| compound | system | functional | remark | result |
|---|---|---|---|---|
| Si(100)-(2×1) with the dangling bond of every dimer atom saturated by one F | Al atom (bonded to 3 C, and to F of the surface) of intact adsorbed AlEt3, 0.85 nm⁻² coverage | r2SCAN+rVV10 | at best metastable, as a reacted form is lower | shortest Al-C bond distance 1.96 Å; distance from Al to its farthest bonded C neighbor 1.99 Å; adsorbate–surface Al–F bond length 2.12 Å; vertical offset Δz from the highest non-H atom of the pre-adsorption surface 2.0 Å |
| dimer-reconstructed Si0.5Ge0.5(100) bearing OH on Si and H on Ge in all dimers, in an alternating left-right pattern along the row | Al atom (in C2H6Al; bonded to 2 C, and to O of the surface) of reacted AlMe3 (split into C2H7AlO (with OH from the slab, with no bond to the surface) and CH3 (on Si)), 0.82 nm⁻² coverage | r2SCAN+rVV10 | one random arrangement of the alloy; other products may be lower | shortest Al-C bond distance 1.95 Å; distance from Al to its farthest bonded C neighbor 1.96 Å; adsorbate–surface Al–O bond length 1.74 Å; vertical offset Δz from the highest non-H atom of the pre-adsorption surface 1.3 Å |